| formula | symmetry | system | theory | remark | result |
|---|---|---|---|---|---|
| zinc-blende GaP | F-43m | Hf dopant on a Ga site (HfGa), charge state +1, free-carrier scattering neglected | r²SCAN + T-matrix and Boltzmann transport | this method missed its lab check on dopants that give free carriers; the defect's scattering is probably a little low | κ_ph (T = 300 K, n_def = 1 × 10¹⁷ cm⁻³) 102 W m-1 K-1; lattice thermal conductivity at room temperature for a defect concentration of 1 × 10¹⁸ cm⁻³ 91.4 W m-1 K-1; phonon thermal conductivity at room temperature and a defect density of 1 × 10¹⁹ cm⁻³ 61.7 W m-1 K-1; κ_ph (T = 300 K, N_def = 1 × 10²⁰ cm⁻³) 31.2 W m-1 K-1; phonon thermal conductivity at room temperature and a defect density of 1 × 10²¹ cm⁻³ 12.5 W m-1 K-1 |
| 4H-SiC | P63mc | Er dopant on a Si site (ErSi), 4H polytype, quasicubic silicon site, -1 charge state, defect density 1 × 10²⁰ cm⁻³, without phonon-electron scattering | r²SCAN + T-matrix and Boltzmann transport | this method missed its lab check on dopants that give free carriers; the defect's scattering is probably a little low | 300 K lattice thermal conductivity k_⊥c 139 W m-1 K-1; κ_L ∥ c at room temperature 120 W m-1 K-1 |
| sapphire (Al2O3) | - | Zr dopant on an Al site (ZrAl), +1 charge state, 1 × 10²⁰ defects per cm³, excluding scattering by free carriers, isotropic average | HSE06 (partly with r²SCAN force constants) + T-matrix and Boltzmann transport | the same calculation in r2SCAN missed its lab check on dopants that give free carriers | κ_lat at room temperature with the defects modeled as pure mass disorder 30.6 W m-1 K-1 |
| C | Fd-3m | Cl interstitial defect (Cl_{i}), 1×10²⁰ cm⁻³ of defects in the +1 charge state, neglecting phonon-carrier scattering | HSE06 (partly with r²SCAN force constants) + T-matrix and Boltzmann transport | the same calculation in r2SCAN missed its lab check on dopants that give free carriers; from a small supercell, whose images affect the defect strongly | lattice thermal conductivity at room temperature with a boundary scattering length of 20 nm 59.6 W m-1 K-1; lattice thermal conductivity at room temperature with a boundary scattering length of 100 nm 147 W m-1 K-1; lattice thermal conductivity at room temperature with a boundary scattering length of 1000 nm 266 W m-1 K-1 |
| wurtzite BeO | P63mc | Ga dopant on a Be site (GaBe), 1×10²⁰ cm⁻³ of defects in the +1 charge state, neglecting phonon-carrier scattering | PBEsol (partly with r²SCAN force constants) + T-matrix and Boltzmann transport | the same calculation in r2SCAN missed its lab check on dopants that give free carriers; the defect's scattering is probably a little low | 300 K lattice thermal conductivity k_⊥c 178 W m-1 K-1; κ_L ∥ c at room temperature 188 W m-1 K-1 |
| zinc-blende InP | F-43m | Y dopant on an In site (YIn), uncharged defects, concentration 1×10^20 cm^-3 | HSE06 (partly with r²SCAN force constants) + T-matrix and Boltzmann transport | the same calculation in r2SCAN missed its lab check | κ_lat at room temperature with the defects modeled as pure mass disorder 61.2 W m-1 K-1; LTC at room temperature with the defect modelled solely by changes in interatomic force constants 30.4 W m-1 K-1 |
| ZnInGaO4 | R3m | W on Ga's site, ordered model, charge +3, no free-carrier scattering, 1e20 defects/cm³ | r²SCAN + T-matrix and Boltzmann transport | this method missed its lab check on dopants that give free carriers; the defect's scattering is probably a little low; the real, disordered material conducts heat much less well | 300 K lattice thermal conductivity k_⊥c 18.6 W m-1 K-1; κ_L ∥ c at room temperature 15.7 W m-1 K-1 |
| bixbyite In2O3 | - | Be dopant on an In site (BeIn), In site symmetry C2, defect charge -1, Be off-site, excl. free-carrier scattering, N_def = 1e20 cm^-3 | PBEsol (partly with r²SCAN force constants) + T-matrix and Boltzmann transport | the same calculation in r2SCAN missed its lab check on dopants that give free carriers | κ_lat at room temperature with the defects modeled as pure mass disorder 12.2 W m-1 K-1 |
| wurtzite ZnO | P63mc | Cu interstitial defect (Cu_{i}), +1 charge state, 1 × 10²⁰ defects per cm³, excluding scattering by free carriers, isotropic average | PBEsol (partly with r²SCAN force constants) + T-matrix and Boltzmann transport | the same calculation in r2SCAN missed its lab check on dopants that give free carriers; the defect's scattering is probably a little low | lattice thermal conductivity at room temperature with defect scattering from force-constant changes only (defect mass neglected) 27.6 W m-1 K-1 |
| diamond-cubic Ge | Fd-3m | substitutional Se atom (SeGe), uncharged defects, concentration 1×10^20 cm^-3 | PBEsol (partly with r²SCAN force constants) + T-matrix and Boltzmann transport | the same calculation in r2SCAN missed its lab check; rough, as its electronic state depends on the k-points; the host's gap nearly or wholly closes in this functional; the force constants are rough | κ_lat at room temperature with the defects modeled as pure mass disorder 49.8 W m-1 K-1; LTC at room temperature with the defect modelled solely by changes in interatomic force constants 32.7 W m-1 K-1 |
| diamond cubic Si | Fd-3m | Co on Si's site, charge +1, no free-carrier scattering, 1e20 defects/cm³ | PBEsol (partly with r²SCAN force constants) + T-matrix and Boltzmann transport | the same calculation in r2SCAN missed its lab check on dopants that give free carriers; from a small supercell, whose images affect the defect strongly; sensitive to a small gap between the defect's levels | lattice thermal conductivity at room temperature with a boundary scattering length of 20 nm 11.3 W m-1 K-1; lattice thermal conductivity at room temperature with a boundary scattering length of 100 nm 21.1 W m-1 K-1; lattice thermal conductivity at room temperature with a boundary scattering length of 1000 nm 35.9 W m-1 K-1 |
| wurtzite AlN | P63mc | Ce on Al's site, charge +1, no free-carrier scattering, 1e20 defects/cm³ | PBEsol (partly with r²SCAN force constants) + T-matrix and Boltzmann transport | the same calculation in r2SCAN missed its lab check on dopants that give free carriers; the defect's scattering is probably a little low | 300 K lattice thermal conductivity k_⊥c 98.6 W m-1 K-1; κ_L ∥ c at room temperature 104 W m-1 K-1 |